Computed values

| crystal | symmetry | system | functional | result |
|---|---|---|---|---|
| SnGeS2Se2 | - | atomically thin sheet, uniaxial ε = +2% along the shortest lattice translation | r²SCAN | electron affinity 5.73 eV |
| Zn2Co6BN | P4/mmm | - | PBE | density 7.980 g/cm³; mean distance to the nearest neighbour 2.010 Å; lattice constant a 3.757 Å; lattice constant c 7.507 Å; mean distance from the Co site to its 2 nearest neighbours 1.878 Å |